Simulation summary

hybrid DFT (HSE06) run on Pb₆SSe₅ [C2/m], (100)-plane biaxial strain: +1% (remark: without LO-TO splitting) finished: highest phonon wavenumber at q = 0 (without LO–TO splitting) = 164 cm^-1